Computed values

TiCrN2 in P4/mmm, no. 123, (110) face, 8.4 Å thick film / r²SCAN / DOS near E_F (about ±0.2 eV): 0.287 states/eV per atom / degree of spin polarisation around E_F: 15.91 % / maximum site-projected spin moment: 2.975 μB
In2CTe in R3m, no. 160 / PBE / lowest ω_opt(Γ) (< 0 if imaginary): 55.76 cm⁻¹
tetragonal CsHF2, (100) face, 15.3 Å thick film / PBEsol / E_surf: 0.16 J m-2
α-quartz GeO2 in P3221, (0001) surface, 9.5 Å film / PBE (remark: doubtful: it includes the strain energy of another functional's geometry) / E_surf: 0.69 J m-2